Compound	Space group	System	observed	Method	Remark	Result
YCu3P (yttrium copper phosphide)	P4mm, no. 99	-	-	mBEEF	-	D(E) averaged from about 0.2 eV below to about 0.2 eV above EF 0.321 states/eV per atom
Sn7Ge3PbSi	P3m1, no. 156	3 GPa	-	DFT-r2SCAN	-	D(E) averaged from about 0.4 eV below to about 0.4 eV above EF 0.060 states/eV per atom
Sr2AuO4 (strontium gold oxide)	I4/mmm, no. 139	-	-	MACE-MPA-0 (machine-learned potential)	-	polycrystalline shear modulus in the Voigt-Reuss-Hill approximation 43.50 GPa; aggregate Young's modulus Y (VRH) 112.8 GPa; C11 152.8 GPa; C12 45.77 GPa; C13 59.34 GPa; C33 208.6 GPa
Li3UO4	I4/mmm	+1% uniaxial strain along [100]	-	PET-OMat-S (machine-learned potential)	-	average volume per atom 11 A^3/atom
In3AlNSb3	Cm, no. 8	-	-	DFT (LDA)	-	D(E) averaged from about 0.2 eV below to about 0.2 eV above EF 0.331 states/eV per atom
As2S2Se	R-3m, no. 166	-	-	vdW-DF-cx	-	frequency of the lowest Γ-point optical mode (negative values denote imaginary frequencies) -37.12 cm^-1
Ti-Mo-Ru compound TiMo3Ru4	P-6m2, no. 187	-	-	DFT-PBEsol	-	D(E) averaged from about 0.2 eV below to about 0.2 eV above EF 1.101 states/eV per atom
CsRb2P (cesium rubidium phosphide)	Fm-3m, no. 225	-	-	HSE12s	-	frequency of the lowest Γ-point optical mode (negative values denote imaginary frequencies) 58.98 cm^-1
Cu3Si (copper silicide)	Pmmm, no. 47	-	-	DFT-PBEsol	-	a-axis length 2.609 Å; lattice parameter b 3.595 Å; length of lattice vector c 4.979 Å; D_calc 7.778 g cm⁻³; mean nearest-neighbour distance 2.487 Å
Li2InAlSe3S	Cm, no. 8	-	-	r2SCAN+D3(BJ)-ATM	-	ΔE_mix vs. I-42m Li2InAlSe4 and I-42m Li2InAlS4 2.436 meV per atom
Ba4SnGe3O12	P1	-	-	r2SCAN+D3(BJ)-ATM	doubtful: it includes the strain energy of another functional's geometry	ΔE_mix vs. P212121 BaGeO3 and P212121 BaSnO3 15.72 meV per atom
MgB2SeS3	Cm, no. 8	ε_biax = +1.5% in the (100) plane	-	DFT-HSE06	without LO-TO splitting	ω_max(Γ) 791 cm^-1
Ga4TeS3	P3m1, no. 156	ε_biax = -0.75% in the (0001) plane	-	r2SCAN+D3(BJ)	-	frequency of the lowest Γ-point optical mode (negative values denote imaginary frequencies) 20.41 cm^-1
Cs2AlCl5 (cesium aluminum chloride)	I4mm, no. 107	-	-	DFT-r2SCAN	-	average volume per atom 34 A^3/atom
cinnabar-type HgTe	-	[11-20], [0001] shear strain component = +3.6%	unstrained HgTe (F-43m): band gap 0.0 eV (300 K)	DFT-PBEsol	-	calculated band gap 0.4 eV
ZrTi2AgN (zirconium titanium silver nitride)	P4/mmm, no. 123	-	-	DFT-r2SCAN	-	a-axis length 4.154 Å; length of lattice vector c 4.448 Å; D_calc 6.681 g cm⁻³; mean nearest-neighbour distance 2.279 Å; mean bond length at the Ag site for 12-fold coordination 3.008 Å